DFT results

TiMnO3 (R3c), neutral Mn vacancy, 40-atom cell, from the pure elements by PBEsol => formation energy 0.93 eV
ordered Ta0.6Nb0.4C (Immm, no. 71) by PET-OMat-S (machine-learned potential) => lowest optical phonon at the zone centre (negative if imaginary) 85.89 cm⁻¹
Cu2Sb (dicopper antimonide), slab model of the (001) surface, ca. 12 Å thick, outermost antimony exchanged for lead by PBEsol => density of states within about 0.2 eV of the Fermi level 0.373 states/eV per atom
rock-salt lead monoselenide (Fm-3m, no. 225), neutral Li at an interstitial site (Li(i)), cell size N_atoms = 32 by PBEsol => largest shift of a host atom 0.300 Å